Task: estimate the PBEsol result for Mo2RhAg in Pmmm, orthorhombic (in the Mo2RhNi lattice) (remark: without LO-TO splitting).
Answer: ω_max(Γ) 278 cm^-1